First-principles data

formula  symmetry  case  functional  remark  result  experiment
Co4FeHf  F-43m  Al dopant on a Co site (Al_Co), 1 in 16  DFT-HSE06  doubtful: the cell isn't fully relaxed  substitution energy -0.99 eV  -
Ru9WTa2  P4/mmm  neutral Ta-on-W antisite defect (Ta_W), 48-atom cell  r²SCAN+SOC  -  density of states within about 0.4 eV of the Fermi level 1.020 states/eV per atom  -
Cd4O2SeS  I-4  -  r²SCANh  -  energy of mixing from Cd2OS and Cd2OSe in the I-42d structure 2.529 meV/atom  -
Ti3Ta3C4Si2  P-3m1  -  BEEF-vdW  -  density of states within about 0.4 eV of the Fermi level 0.352 states/eV per atom  -
Bi2La3Te(11-20) slab  P-3m1  9.2 Å film  DFT-r2SCAN  -  mean distance to the nearest neighbour 3.217 Å; distance between the film's outermost nuclei 7.290 Å; shortest distance between two atoms 3.149 Å  -
MgCdIn4O8  R3m  neutral Mg interstitial, 28-atom cell, from the pure elements  DFT-r2SCAN  -  formation energy 0.39 eV  -
yttrium tetraboride (YB4)  P4/mbm  Ag dopant on an Y site (Ag_Y), 1 in 8  PET-OMat-S (machine-learned potential)  -  substitution energy 4.46 eV  -
In2GaAsSb2  I-4m2  (100) surface, 11.0 Å film  DFT-r2SCAN  -  mean distance to the nearest neighbour 2.655 Å; distance between the film's outermost nuclei 9.588 Å; shortest distance between two atoms 2.604 Å  -
alpha-Ga2O3  R-3c  (11-20) surface, 10.0 Å film  DFT-PBEsol  -  electron affinity 5.61 eV  Ga2O3 (C2/m): electron affinity = 4 eV (approximate)
Ca5Au4Ge  P4/mmm  -  DFT-PBEsol  -  volume 22.8 Å³ per atom  -
AlInZr2  P4/mmm  Zn dopant on an Al site (Zn_Al), 1 in 8  r²SCAN+SOC  -  substitution energy 0.51 eV  -
Ca2S  R-3m  neutral Ca vacancy (V_Ca) (3-fold site), 24-atom cell, Ca-rich  DFT-PBEsol  -  formation energy 1.74 eV  -